missing O atom near the interface of amorphous SiO<sub>2</sub> with amorphous InGaZnO<sub>4</sub>, atomistic model 2, 3.2 Å into the amorphous InGaZnO4 from interface 1 by TASK (remark: one site in one model; one charge is only metastable; the glass itself may hold the carrier; the defect moves or rebonds away from this site; a lower state of another sort isn't counted; an unsure charge correction; a lower structure may be missing; the same calculation in HSE06 missed its lab check) => +2/+1 CTL referenced to the VBM of amorphous InGaZnO<sub>4</sub> 3.06 eV